We ran r2SCAN+rVV10 on rescaled PBEsol geometries on a kink in a densely packed, square-faceted step of type A on the (111) facet of Cu (space group Fm-3m, no. 225) (from the unreconstructed (9 7 13) vicinal surface, kink spacing 6.3 Å, terrace width 8.5 Å) (remark: this method missed its lab check) and found that its kink formation energy Ek is 146 meV, its average thermal kink spacing estimated at 25 °C for non-interacting kinks is 38 nm, its average thermal kink spacing estimated at 200 °C for non-interacting kinks is 4.8 nm and its average thermal kink spacing estimated at 400 °C for non-interacting kinks is 1.8 nm.